Calculated properties

LiCuIn2Se4 (I-42m, no. 121), Cd_{In}, substitution level 1/8; r²SCAN; substitution energy 0.73 eV
Sc3N2 (P-3m1, no. 164), P_{N}, substitution level 1/14; LDA (remark: doubtful: it includes the strain energy of another functional's geometry); substitution energy 3.14 eV
ordered Cs0.75Rb0.25Br (I4/mmm, no. 139), Ba_{Rb}, substitution level 1/5; r²SCAN+D3(BJ)+SOC (remark: doubtful); substitution energy 0.87 eV
K3InP2 (C2/c, no. 15), S_{P}, substitution level 1/8; optB88-vdW (remark: doubtful: it includes the strain energy of another functional's geometry); substitution energy -0.95 eV
Cs2RbInI4 (P2/m, no. 10), Hg_{In}, substitution level 1/4; PBEsol; substitution energy 1.21 eV
Ga2Al2AsSb3 (P-4m2, no. 115), In_{Ga}, substitution level 1/8; HSE06 (remark: doubtful: it includes the strain energy of another functional's geometry); substitution energy 0.11 eV
Ag7Al (Pmmm, no. 47), Pb_{Ag} (site 3 of 4), substitution level 1/28; TM (remark: doubtful: it includes the strain energy of another functional's geometry); substitution energy 0.60 eV
Pd3In (Pm-3m, no. 221), Be_{Pd}, substitution level 1/24; r²SCAN+SOC; substitution energy -0.19 eV
cubic titanium trialuminide, Sn_{Al}, substitution level 1/24; BLYP (remark: doubtful: it includes the strain energy of another functional's geometry); substitution energy 1.67 eV
HfTaSe3Te (P3m1, no. 156), Sb_{Te}, substitution level 1/4; vdW-DF3-opt2 (remark: doubtful: it includes the strain energy of another functional's geometry); substitution energy 0.83 eV
Zr4SiC2 (Cmcm), P substituting for C, 1 in 8; r²SCAN; substitution energy -0.59 eV
La4AuBr5 (C2/m, no. 12), I_{Br} (site 2 of 3), substitution level 1/15; PET-OMat-S (machine-learned potential); substitution energy 0.59 eV
Pt2Al (Pnma, no. 62), Sn_{Al}, substitution level 1/8; N12; substitution energy 1.29 eV
Mg3Si2 (P4/mbm, no. 127), Ge_{Si}, substitution level 1/16; r²SCAN+SOC (remark: doubtful: it includes the strain energy of another functional's geometry); substitution energy -0.25 eV
2H-tantalum diselenide, Cu_{Ta}, substitution level 1/8; HSE06+D3(BJ) (remark: doubtful: it includes the strain energy of another functional's geometry); substitution energy 3.19 eV
Cs2AuBi (Cmcm), P substituting for Bi, 1 in 8; r²SCAN; substitution energy -0.02 eV